Simulation summary

The (11-20) surface of HfMoN2 in P-6m2 (8.9 Å film) was studied in PBE, where its density of states within about 0.2 eV of the Fermi energy equals 0.608 states/eV per atom.

Within vdW-DF, the Liᵢ⁰ defect in ordered W₀.₅Mo₀.₅Te₂ in P6̄m2, No. 187 (24 atoms per supercell, pure elements as reference) (remark: doubtful: it includes the strain energy of another functional's geometry) is found to have an energy of formation of 0.38 eV.

Within r2SCAN, a Cu₃Ni(112̄0) slab in R3̄m, No. 166 (5.0 Å slab) (remark: doubtful: it includes the strain energy of another functional's geometry) is found to have a γ_surf of 2.00 J m⁻².

Within PBE, a sheet of ordered GaSe₀.₅S₀.₅ is found to have a maximum zone-centre vibrational frequency of the computational cell of 332.3 cm⁻¹.

Nb2MoN3 in Cmcm was studied in PBE (remark: doubtful: it includes the strain energy of another functional's geometry), where its formation energy per atom equals -0.87 eV atom⁻¹.

Within PBE+D3(BJ), I₈MgPb₃ in P2/m, No. 10 is found to have a CBM effective mass of 0.39 m_0.

Within PBE, Zn substituting for Al in ScGa2AlO6 in R3 (1 in 4) is found to have a total magnetization of the cell of 0.999 Bohr magnetons and a maximum local spin moment of 0.083 Bohr magnetons.

3R-CuInO₂ was studied in MACE-MPA-0 (machine-learned potential), where its formation energy per atom equals -1.28 eV atom⁻¹.

Within r2SCAN, the Ta_W defect (site 1 of 2) in O₅SnW in Pm, No. 6 (1 out of 4) is found to have a lattice parameter along the a axis of 6.303 Å, a unit-cell parameter b of 3.808 Å, a lattice constant c of 7.518 Å, an avg. dopant–NN distance (6 neighbors) of 2.003 Å and a volume change per atom of 0.625 %.

rock-salt SnTe in Fm-3m was studied in PBE, where its lattice parameter along the a axis equals 6.407 Å, its density ρ equals 6.220 g/cm3, its mean nearest-neighbour (NN) spacing equals 3.204 Å and its average bond length from Sn to its 6 closest atoms equals 3.204 Å. Experiment gives it a = 6.313 Å (300 K) and a density of 6.5 g/cm³ (cubic, 298 K).

The Zn_In defect in CuAu-ordered copper indium diselenide (1 out of 8) was studied in WC (remark: doubtful: it includes the strain energy of another functional's geometry), where its substitution energy equals 0.09 eV.

Cd₂HgSSe₃Zn in Pm, No. 6 was studied in Stillinger-Weber (force field), where its average volume per atom equals 25.7 Å³/atom.

Within HSE06@PBE, the (110) surface of sinoite (disilicon dinitride oxide) (9.4 Å slab) is found to have an ionization energy of 7.68 eV.

A neutral S vacancy (next to 1 Mo and 2 Re) in MoRe3S4Te4 in R3m (24-atom cell, from the pure elements) was studied in PBE, where its energy of formation equals 3.64 eV.

Within MACE-MPA-0 (machine-learned potential), IrRh5 in C2/m is found to have a formation energy per atom of -0.01 eV atom⁻¹.

Within PBE, a CoNiSi₄(101) slab in P4/mmm, No. 123 (6.2 Å slab) (remark: doubtful) is found to have a density of states within about 0.2 eV of the Fermi energy of 0.228 states/eV per atom.